Calculated properties

[r2SCAN+rVV10] (0001) HfGeSe3 surface [R-3, no. 148]: ionization potential = 4.97 eV
[r²SCAN] Mn4AlBi4 [I4/m, no. 87]: V/N = 23.5 Å³/atom